1. zinc-blende ZnS, complex formed by a sodium-for-zinc substitution and a sodium-for-zinc substitution (Na<sub>Zn</sub>–Na<sub>Zn</sub>), defect charge of 0: r2SCAN (remark: such values missed their lab check, which had only other elements) initial-state S 2p core-level binding energy shift relative to the pristine crystal for an atom 2.0 Å from the defect center 0.89 eV, initial-state E<sub>B</sub>(defective) − E<sub>B</sub>(pristine) for S 2p, averaged over 2 atoms 2.4 Å from the defect center -0.77 eV, initial-state S 2p core-level binding energy shift relative to the pristine crystal for an atom 2.6 Å from the defect center 0.99 eV, initial-state Zn 2p core-level binding energy shift relative to the pristine crystal for an atom 3.9 Å from the defect center 0.18 eV, initial-state E<sub>B</sub>(defective) − E<sub>B</sub>(pristine) for S 2p, averaged over 2 atoms 4.0 Å from the defect center -0.88 eV, initial-state E<sub>B</sub>(defective) − E<sub>B</sub>(pristine) for Zn 2p, averaged over 2 atoms 4.1 Å from the defect center 0.13 eV